Simulation summary

compound & case & functional & remark & result \\
\hline
hydrogenated amorphous silicon carbide (SiC:H) with 42% H (modelled as Si40C44H60) & reaction Si-Si + NH3 → Si-NH2 + H-Si of one molecule with one Si-Si bond, at one 2.31 Å bond picked as typical, with the attacked Si bonded to 1 H, 2 C and 1 Si, and the leaving Si to 2 C and 2 Si at angles of 103°, 113° and 114° to the bond & r2SCAN+rVV10 & the glass is a bond-switching model & change in zero-point energy on forming the prereaction complex from the gas-phase molecule and the empty glass 0.07 eV; reaction-energy zero-point correction ΔZPE (free gas and pristine glass as reference) 0.02 eV \\
polar orthorhombic (Pca21) ZrO2 with N on 3.12% of the anion sites and compensating vacancies on 1.56% of the O sites & (111) film at -2% biaxial strain, Zr32O61N2 cell, single domain, axis 1 the long one and 3 along the polarization as counted from fluorite & PBEsol & not checked against measurements & d33,f along the film normal -3.20 pm/V \\